Computed values

yttrium scandium aluminum nitride YScAl₂N₄ (P2/m, no. 10), neutral Y vacancy, 32-atom supercell, referenced to the pure elements by PET-OMat-S (machine-learned potential) => formation energy 7.34 eV
scandium nickel silicide Sc₂Ni₃Si (P6₃/mmc, no. 194), neutral Sc vacancy, 36-atom supercell by SOGGA11 => density of states within about 0.4 eV of the Fermi level 0.620 states/eV per atom
rubidium scandium mercury bromide RbScHgBr₆ (P312, no. 149), (112̄0) face, t_film = 10.6 Å by HSEsol => calculated smallest direct gap 3.223 eV
VZr₄CN₄ (I4mm, no. 107) by DFT-PBEsol => calculated band gap 0.00 eV
In2Ga2AlN5 (Cm), neutral O interstitial, 30-atom cell by DFT-r2SCAN => largest shift of a host atom 0.676 Å
In₂Li₂STe₃ (C2, no. 5), neutral Te vacancy (site 2 of 2), 32-atom supercell, referenced to the pure elements by r2SCAN+D3(BJ) (remark: doubtful: it includes the strain energy of another functional's geometry) => formation energy 2.19 eV
(0 1 0) double perovskite ReFeCa₂O₆ surface, t_film = 5.5 Å by DFT-PBEsol => ionization potential 4.55 eV
Ni₅Al intermetallic (Pmmn, no. 59), (0 1 0) face, t_film = 11.1 Å by MEAM (force field) => surface energy 2.08 J/m2